Simulation summary

orthorhombic MgAlB4 (#65)
functional: r²SCAN, from the Fermi surface
mean plasma frequency: 5.30 eV

cubic Sr2AlRhO6 (#225)
functional: r²SCAN, from the Fermi surface
mean plasma frequency: 2.10 eV

monoclinic OsGe2 (#12)
functional: r²SCAN, from the Fermi surface
mean plasma frequency: 0.77 eV

cubic NbV2 (#227)
functional: r²SCAN+rVV10, from the Fermi surface
mean plasma frequency: 3.27 eV

orthorhombic AlGe (#51)
functional: r²SCAN, from the Fermi surface
mean plasma frequency: 5.27 eV

hexagonal Hf2TlC (#194)
functional: r²SCAN, from the Fermi surface
mean plasma frequency: 4.19 eV

SnF3 (R-3c)
functional: r²SCAN+rVV10, from the Fermi surface
mean plasma frequency: 3.52 eV

orthorhombic MnFe2B4 (#71)
functional: r²SCAN, from the Fermi surface
mean plasma frequency: 2.67 eV

orthorhombic Sc2SbSe (#59)
functional: r²SCAN, from the Fermi surface
mean plasma frequency: 3.30 eV

tetragonal CdIn2Sn (#123)
functional: r²SCAN+rVV10, from the Fermi surface
mean plasma frequency: 9.28 eV

AuGe5Te4 (R-3m)
functional: r²SCAN, from the Fermi surface
mean plasma frequency: 4.88 eV

YTe2Se (Cmcm)
functional: r²SCAN, from the Fermi surface
mean plasma frequency: 6.64 eV